Computed values

Formula, Space group, Case, Method, Result
Mo1 O5 Sc2, "C2/m, monoclinic", -, DFT (r2SCAN), V/N 11.5 Å3/atom
Bi1 O6 Rh1 Ru1, "P-31m, trigonal", -, r²SCAN+rVV10, E_form -1.12 eV atom⁻¹
P1 Rh1 Sc1, "Pnma, orthorhombic", -, DFT (r2SCAN), calculated band-gap energy 0.00 eV
ZrTiVMn3, R3m, (11-20) surface, DFT (r2SCAN), γ_surf 2.05 J/m²
Cu1 Hf2 Si3, "Imma, orthorhombic", -, DFT (r2SCAN), magnetic moment 0.00 μB per atom
Bi2Mg2O5, Pnma, no spin, r²SCAN+U+rVV10, calculated band-gap energy 2.79 eV
Cu2 F1 P1 S4 Sn1, "P21/c, monoclinic", -, r²SCAN+rVV10, calculated band-gap energy 1.26 eV
As1 Nb1 S5, "C2/c, monoclinic", -, r²SCAN+rVV10, V/N 24.6 Å3/atom
Ca1 Cl6 Sn1, "R-3, rhombohedral", -, DFT (r2SCAN), E_form -1.71 eV atom⁻¹
Cu1 La2 O12 Se4, "P21/c, monoclinic", -, r²SCAN+U, E_form -1.83 eV atom⁻¹
Hf1 Mo1 N1, "P4/nmm, tetragonal", -, DFT (r2SCAN), elastic shear modulus 157 GPa; modulus of elasticity in tension 394 GPa
O4 Ru1 Tl1, "P-1, triclinic", -, DFT (r2SCAN), V/N 12.3 Å3/atom
Ce1 Hg1 O3 Rb1, "P-1, triclinic", -, DFT (r2SCAN), calculated minimum direct band gap 2.08 eV
TaOI2Br, C2/m, "start: r²SCAN, carriers: electrons", "G0W0 from r²SCAN, with spin-orbit coupling where it matters, at 300 K", G0W0 electron density-of-states effective mass 6.53 mₑ
La1 O6 Pd2 V1, "P42/mcm, tetragonal", -, DFT (r2SCAN), V/N 12.9 Å3/atom
K2NiAs2, Cmcm, "(110) surface, no spin", DFT (r2SCAN), γ_surf 0.29 J/m²